First-principles data

When HgScAu2Si2 in P-6m2 is calculated with r2SCAN, the softest optical mode frequency at q = 0 (negative if unstable) is 57.89 cm-1.
We ran PET-OMat-S (machine-learned potential) on B20 RuGe (-1% uniaxial deformation along [111]) and found that its softest optical mode frequency at q = 0 (negative if unstable) is 106.9 cm-1.